Formula; Symmetry; Case; Functional; Remark; Result
ScZnInO4; R3m, #160; +1.5% (0001) biaxial strain; rev-vdW-DF2; -; "E_strain 5.185 meV per atom; mean in-plane stress σ∥ (positive = tensile) 4.242 GPa"
NbWS4; Cm, #8; +1.2% (100) biaxial strain; PBE+D3(BJ); -; "a 11.88 Å; unit-cell edge length b 3.269 Å; length of lattice vector c 5.678 Å; mass per unit volume 6.182 g/cm3; average nearest-neighbor distance 2.424 Å; minimum distance from S to its nearest neighbors 2.412 Å"
KSrCO3F; P-6m2, #187; uniaxial strain ∥ [0001]: +3%; GGA-PBEsol; without LO-TO splitting; top zone-centre optical mode 1430 cm^-1
Ca4Co3BC4; C2/m; -; GGA-PBE; -; "a 11.26 Å; unit-cell edge length b 3.734 Å; length of lattice vector c 9.954 Å; angle between the a and c axes of the conventional cell 112.3 deg"
Rb2CdHfTe4; P-6m2, #187; -; PET-OMat-S (machine-learned potential); -; enthalpy of formation -0.6 eV atom⁻¹
Na2InClBr2; P3m1, #156; -; GGA-PBEsol; -; electron effective mass m* 0.76 m_e
Mg2TiGeO6; R3, #146; -; r²SCAN; -; harmonic average of the effective mass of holes over crystal directions 1.578 m_e
Ti9Nb; P-6m2, #187; under an applied pressure of 20 GPa; GFN1-xTB (tight binding); -; volume per atom 15 A^3/atom